Simulation summary

Within ωB97X-D3(BJ), the product complex of the gas-phase ligand exchange Cu(Me-amd) + SiH2Cl2 → CuCl + SiH2ClN(C(CH3)(NCH3))(CH3) (singlet; Me-amd: N,N'-dimethylacetamidinate) is found to have an entropy minus the summed entropies of the isolated reactants, all at 1 bar and 298 K of -177.9 J/(mol K) and a net charge of the first reactant fragment from Hirshfeld population analysis of 0.37 e.
the reactant complex (RC) for the insertion reaction AlH(CH3)2 + SiCl2 → Al(SiHCl2)(CH3)2 in the gas phase (singlet state) was studied in ωB97X-D3(BJ), where its entropy minus the summed entropies of the isolated reactants, all at 1 bar and 298 K equals -180.6 J/(mol K), its bond length d_Al–Cl of the additional bond between the two reacting species equals 2.21 Å, its MBO of the extra Al–Cl bond between the two reactants equals 0.75, its bond length d_C–Si of the additional bond between the two reacting species equals 2.01 Å, its MBO of the extra C–Si bond between the two reactants equals 0.86 and its net charge of the first reactant fragment from Hirshfeld population analysis equals 0.09 e.
Within ωB97X-D3(BJ), a ligand-exchange intermediate for AlF3(g) + Al(C2H5)3(g) → Al(C2H5)F2(g) + Al(C2H5)2F(g) (in the singlet state, with the new bonds and those yet to be cleaved) is found to have an entropy minus the summed entropies of the isolated reactants, all at 1 bar and 298 K of -178.8 J/(mol K), an Al–Al distance (additional bond between the reactants) of 2.66 Å, a Mayer bond order of the additional Al–Al bond between the two reactants of 0.14 and a net charge of the first reactant fragment from Hirshfeld population analysis of -0.21 e.
the reactant complex of the gas-phase ligand exchange Ru(dmpd)2 + Al(CH3)3 → Ru(dmpd)(CH3) + Al(dmpd)(CH3)2 (singlet; dmpd: 2,4-dimethylpentadienyl) was studied in ωB97X-D3(BJ), where its entropy minus the summed entropies of the isolated reactants, all at 1 bar and 298 K equals -176.7 J/(mol K) and its net charge of the first reactant fragment from Hirshfeld population analysis equals 0.18 e.
Within ωB97X-D3(BJ), an intermediate of the gas-phase reaction Mo(MeCp)(CO)2(NO) + Si(NH2)4 → Mo(NH2)(CO)2(NO) + Si(NH2)3(cyclo[C(CH3)CHCHCHCH]) (singlet, with both the old and the new bonds; second reactant: a molecular model of an amino group; surface modeled: silicon nitride) is found to have an entropy minus the summed entropies of the isolated reactants, all at 1 bar and 298 K of -217.6 J/(mol K), a bond length d_Mo–N of the additional bond between the two reacting species of 2.25 Å, a MBO of the extra Mo–N bond between the two reactants of 0.47 and a net charge of the first reactant fragment from Hirshfeld population analysis of 0.06 e.
Within ωB97X-D3(BJ), the AlH(CH3)2···CH3OH precursor complex on the gas-phase protolysis pathway to Al(CH3O)(CH3)2 + H2 (singlet state) is found to have an entropy minus the summed entropies of the isolated reactants, all at 1 bar and 298 K of -157.5 J/(mol K) and a net charge of the first reactant fragment from Hirshfeld population analysis of -0.30 e.
the product complex of the gas-phase silylation WH2Cp2 + SiH4 → WH2(SiH3)Cp + CpH (singlet state) was studied in ωB97X-D3(BJ), where its entropy minus the summed entropies of the isolated reactants, all at 1 bar and 298 K equals -146.6 J/(mol K), its bond length d_C–Si of the additional bond between the two reacting species equals 2.68 Å, its MBO of the extra C–Si bond between the two reactants equals 0.19, its bond length d_H–Si of the additional bond between the two reacting species equals 2.10 Å, its MBO of the extra H–Si bond between the two reactants equals 0.16 and its net charge of the first reactant fragment from Hirshfeld population analysis equals 0.13 e.
Within ωB97X-D3(BJ), the reactant complex (RC) for the ligand-exchange reaction Rh(CH2CHCH2)3 + AlH(CH3)2 → RhH(CH2CHCH2)2 + Al(CH2CHCH2)(CH3)2 in the gas phase (singlet state) is found to have an entropy minus the summed entropies of the isolated reactants, all at 1 bar and 298 K of -199.3 J/(mol K), a bond length d_Rh–Al of the additional bond between the two reacting species of 2.79 Å, a MBO of the extra Rh–Al bond between the two reactants of 0.18 and a net charge of the first reactant fragment from Hirshfeld population analysis of 0.37 e.
Within ωB97X-D3(BJ), the prereaction complex for gas-phase formation of RuH(OH)(CO)3 from Ru(CO)3 and H2O by oxidative addition (OA) (singlet state) is found to have an entropy minus the summed entropies of the isolated reactants, all at 1 bar and 298 K of -139.1 J/(mol K) and a net charge of the first reactant fragment from Hirshfeld population analysis of -0.21 e.
the reactant complex (RC) for the ligand-exchange reaction RuF5 + SiH2Cl2 → RuHF4 + SiHCl2F in the gas phase (multiplicity = 4) was studied in ωB97X-D3(BJ), where its entropy minus the summed entropies of the isolated reactants, all at 1 bar and 298 K equals -158.6 J/(mol K), its bond length d_Ru–Cl of the additional bond between the two reacting species equals 2.48 Å, its MBO of the extra Ru–Cl bond between the two reactants equals 0.55, its net charge of the first reactant fragment from Hirshfeld population analysis equals -0.22 e and its net spin population on the first reactant fragment equals 3.00.
an intermediate of the gas-phase protolysis Ru(EtCp)(dmpd) + HI → Ru(EtCp)I + Hdmpd (singlet, whose only reacting bonds are the old Ru-C and the new H-C; Hdmpd: 2,4-dimethyl-1,3-pentadiene, dmpd: 2,4-dimethylpentadienyl) was studied in ωB97X-D3(BJ), where its entropy minus the summed entropies of the isolated reactants, all at 1 bar and 298 K equals -149.8 J/(mol K), its bond length d_Ru–H of the additional bond between the two reacting species equals 1.83 Å, its MBO of the extra Ru–H bond between the two reactants equals 0.25 and its net charge of the first reactant fragment from Hirshfeld population analysis equals 0.61 e.
the reactant complex of the gas-phase ligand exchange Cu(acac)2 + BH3 → CuH(acac) + BH2OC(CH3)(CHC(CH3)(O)) (doublet; acac: acetylacetonate) was studied in ωB97X-D3(BJ), where its entropy minus the summed entropies of the isolated reactants, all at 1 bar and 298 K equals -148.6 J/(mol K), its bond length d_C–B of the additional bond between the two reacting species equals 1.75 Å, its MBO of the extra C–B bond between the two reactants equals 0.66, its net charge of the first reactant fragment from Hirshfeld population analysis equals 0.40 e and its net spin population on the first reactant fragment equals 1.00.
Within ωB97X-D3(BJ), the product complex of the gas-phase abstraction TiI4 + SiCl3 → TiI3 + SiCl3I (doublet) is found to have an entropy minus the summed entropies of the isolated reactants, all at 1 bar and 298 K of -151.2 J/(mol K), a net charge of the first reactant fragment from Hirshfeld population analysis of -0.16 e and a net spin population on the first reactant fragment of 0.99.
the reactant complex of the gas-phase oxidative addition Ru(CO)4 + SiH2Cl2 → RuH(SiHCl2)(CO)4 (singlet) was studied in ωB97X-D3(BJ), where its entropy minus the summed entropies of the isolated reactants, all at 1 bar and 298 K equals -161.5 J/(mol K), its bond length d_Ru–Cl of the additional bond between the two reacting species equals 2.62 Å, its MBO of the extra Ru–Cl bond between the two reactants equals 0.33 and its net charge of the first reactant fragment from Hirshfeld population analysis equals -0.10 e.
Within ωB97X-D3(BJ), the reactant complex of the gas-phase reaction HfCpCl3 + SiF(OH)(OSiH3)2 → Hf(OSiF(OSiH3)2)CpCl2 + HCl (singlet; second reactant: a molecular model of a silanol beside a fluoride; surface modeled: silica) is found to have an entropy minus the summed entropies of the isolated reactants, all at 1 bar and 298 K of -233.1 J/(mol K) and a net charge of the first reactant fragment from Hirshfeld population analysis of -0.04 e.
the reactant-complex minimum on the gas-phase potential energy surface for the silylation MoBr4 + Si2H6 → Mo(SiH3)Br3 + SiH3Br (triplet state) was studied in ωB97X-D3(BJ), where its entropy minus the summed entropies of the isolated reactants, all at 1 bar and 298 K equals -141.8 J/(mol K), its bond length d_Mo–H of the additional bond between the two reacting species equals 1.96 Å, its MBO of the extra Mo–H bond between the two reactants equals 0.25, its net charge of the first reactant fragment from Hirshfeld population analysis equals -0.01 e and its net spin population on the first reactant fragment equals 1.97.
Within ωB97X-D3(BJ), the product complex of the gas-phase protolysis Ti(N(CH3)2)3Cp + HCl → Ti(N(CH3)2)2CpCl + HN(CH3)2 (singlet state) is found to have an entropy minus the summed entropies of the isolated reactants, all at 1 bar and 298 K of -174.8 J/(mol K) and a net charge of the first reactant fragment from Hirshfeld population analysis of 0.23 e.
Within ωB97X-D3(BJ) (ωB97X-V for some structures), the reactant complex of the gas-phase reaction Ru(cymene) + Si(OH)4 → RuH(OSi(OH)3)(cymene) (triplet; second reactant: a molecular model of a silanol, in a model with no Si-H; surface modeled: silica; cymene: p-cymene) is found to have an entropy minus the summed entropies of the isolated reactants, all at 1 bar and 298 K of -182.8 J/(mol K).
Within ωB97X-D3(BJ) (ωB97X-V for some structures), the reactant complex of the gas-phase oxidative addition MoCp(CO)(NO) + HI → MoHCpI(CO)(NO) (singlet state) is found to have an entropy minus the summed entropies of the isolated reactants, all at 1 bar and 298 K of -141.4 J/(mol K).
the product complex of the gas-phase reaction Hf(CH3O)3Cp + Si(OH)2(OSiH3)2 → Hf(OSi(OH)(OSiH3)2)(CH3O)2Cp + CH3OH (singlet; second reactant: a molecular model of a geminal silanol; surface modeled: silica) was studied in ωB97X-D3(BJ), where its entropy minus the summed entropies of the isolated reactants, all at 1 bar and 298 K equals -258.0 J/(mol K) and its net charge of the first reactant fragment from Hirshfeld population analysis equals 0.22 e.
the reactant complex of the gas-phase protolysis RhCp(CO)2 + HCOOH → Rh(HCOO)(CO)2 + CpH (singlet state) was studied in ωB97X-D3(BJ), where its entropy minus the summed entropies of the isolated reactants, all at 1 bar and 298 K equals -154.2 J/(mol K) and its net charge of the first reactant fragment from Hirshfeld population analysis equals 0.08 e.
the product complex of the gas-phase ligand exchange Cu(dmap)2 + Si2H6 → CuH(dmap) + CH3N(CH3)CH2CH(CH3)OSiH2SiH3 (doublet; dmap: 1-dimethylamino-2-propoxide) was studied in ωB97X-D3(BJ), where its entropy minus the summed entropies of the isolated reactants, all at 1 bar and 298 K equals -176.0 J/(mol K), its bond length d_O–Si of the additional bond between the two reacting species equals 1.98 Å, its MBO of the extra O–Si bond between the two reactants equals 0.48, its net charge of the first reactant fragment from Hirshfeld population analysis equals 0.39 e and its net spin population on the first reactant fragment equals 0.86.
the reactant complex of the gas-phase ligand exchange MoOF4 + AlCl3 → MoOClF3 + AlCl2F (singlet) was studied in ωB97X-D3(BJ), where its entropy minus the summed entropies of the isolated reactants, all at 1 bar and 298 K equals -152.5 J/(mol K) and its net charge of the first reactant fragment from Hirshfeld population analysis equals 0.28 e.
Within ωB97X-D3(BJ), the reactant complex of the gas-phase abstraction Ru(cymene)(chd) + H → Ru(cyclo[C(CH(CH2)(CH3))CHCHC(CH3)CHCH])(chd) + H2 (doublet; chd: 1,3-cyclohexadiene, cymene: p-cymene) is found to have an entropy minus the summed entropies of the isolated reactants, all at 1 bar and 298 K of -99.0 J/(mol K), a bond length d_Ru–H of the additional bond between the two reacting species of 1.62 Å, a MBO of the extra Ru–H bond between the two reactants of 0.84, a net charge of the first reactant fragment from Hirshfeld population analysis of 0.10 e and a net spin population on the first reactant fragment of 0.91.